Computed values

Q: What does HSE06 hybrid DFT give for B on N's site in InAl7N8 in Cm (an ordered alloy, on the 2a site with 4 Al neighbours at a mean 1.94 Å) (remark: a charge may not be stable; an unsure finite-size correction; the host's gap may be too narrow)?
A: The (+6/+4) transition level above the valence band is 0.30 eV and the (+6/+4) transition level below the conduction band is 4.24 eV.

Q: What does HSE06 hybrid DFT give for the Si interstitial in gallium aluminum antimonide GaAlSb2 in P-4m2 (ordered alloy) (remark: a lower state may be missing; spin-orbit coupling matters here, and is left out; this method missed its lab check)?
A: The (+2/0) transition level above the valence band is 0.62 eV and the (+2/0) transition level below the conduction band is 0.47 eV.

Q: What does dielectric-dependent range-separated hybrid r²SCAN give for free-standing single layer of 1T-SnS2 with one adsorbed hafnium atom (remark: depends on the cell's size; at one charge the adatom has sunk in, nearly as a split interstitial; the same atoms are lower as another defect; a charge is only barely stable; such values missed their lab check)?
A: The (0/-1) acceptor level above the valence band is 2.77 eV, the (0/-1) acceptor level below the conduction band is 0.81 eV and the ε(0/-1) − E_vac is -5.25 eV.

Q: What does r2SCAN meta-GGA give for Ga-site Mn complexed with Ga-site Zn in gallium nitride (lowest-energy configuration for each charge state) (remark: not checked against measurements)?
A: The (+1/0) donor level above the valence band is 0.85 eV, the d(ET − EV)/dp, +1/0 level is 4 meV/GPa and the shift per unit pressure of the (+1/0) trap depth measured from the conduction band edge, EC − ET is 32 meV/GPa.

Q: What does HSE06 hybrid DFT give for the Pd interstitial in HZO in P21 (ordered alloy) (remark: a lower state may be missing; less sure for a partly filled d or f shell; the host's gap may be too narrow; this method missed its lab check)?
A: The (+4/+2) transition level above the valence band is 1.18 eV, the (+4/+2) transition level below the conduction band is 4.55 eV, the (+2/+1) double donor level above the valence band is 2.52 eV, the (+2/+1) double donor level below the conduction band is 3.22 eV, the (+1/0) donor level above the valence band is 2.94 eV and the (+1/0) donor level below the conduction band is 2.80 eV.

Q: What does HSE06 hybrid DFT give for Zr-site Nb complexed with Zr-site Y in monoclinic zirconia in P21/c (lowest-energy configuration for each charge state) (remark: not checked against measurements)?
A: The (+1/0) donor level above the valence band is 0.36 eV, the d(ET − EV)/dp, +1/0 level is -4 meV/GPa and the shift per unit pressure of the (+1/0) trap depth measured from the conduction band edge, EC − ET is 0 meV/GPa.

Task: estimate the DD-r²SCAN result for Mg on Hf's site next to a vacancy of O in monoclinic HfO2 in P21/c (on the O site with 3 Hf neighbours at a mean 2.08 Å, net spin 1 μB at charge -1 and 0 μB at charge -2, in a metastable form at charge -2).
Answer: (-1/-2) double acceptor level above the valence band 5.62 eV and (-1/-2) double acceptor level below the conduction band 0.96 eV

Q: What does DD-RSH-CAM give for the Fe interstitial in silicon carbodiimide nitride in Aea2 (remark: a lower state may be missing; less sure for a partly filled d or f shell; the carriers may be the host's own; a charge may not be stable; this method missed its lab check)?
A: The (-1/-3) transition level above the valence band is 6.34 eV and the (-1/-3) transition level below the conduction band is 1.12 eV.

Task: estimate the r2SCAN meta-GGA result for Zn-site Pb in sphalerite (zinc sulfide) (spin-polarized, total moment 1 μB at charge state +1 and 0 μB at charge state 0) (remark: this method missed its lab check).
Answer: (+1/0) donor level above the valence band 0.69 eV and (+1/0) donor level below the conduction band 2.02 eV

Task: estimate the r²SCAN+rVV10 result for Au/2H-WS2 (adatom on a free-standing monolayer, εxx = εyy = +2%) (remark: such values missed their lab check).
Answer: (+1/0) donor level above the valence band 0.17 eV, (+1/0) donor level below the conduction band 1.30 eV, ε(+1/0) − E_vac -5.64 eV, (0/-1) acceptor level above the valence band 1.76 eV, (0/-1) acceptor level below the conduction band -0.29 eV and ε(0/-1) − E_vac -4.05 eV

Q: What does DD-r²SCAN give for N on O's site next to Si on Hf's site in HfSiO4 in I41/amd (in its lowest form at each charge) (remark: not checked against measurements)?
A: The (+1/0) donor level above the valence band is 2.92 eV, the d(ET − EV)/dp, +1/0 level is -4 meV/GPa and the shift per unit pressure of the (+1/0) trap depth measured from the conduction band edge, EC − ET is 28 meV/GPa.

Task: estimate the r²SCAN+rVV10 with HSE06 band edges + a hydrogenic model with r²SCAN's band mass result for Cl on Se's site in rock-salt PbSe in Fm-3m (remark: spin-orbit coupling matters here, and is left out; this method missed its lab check).
Answer: (+1/0) donor level above the valence band 0.72 eV and (+1/0) donor level below the conduction band 0.00 eV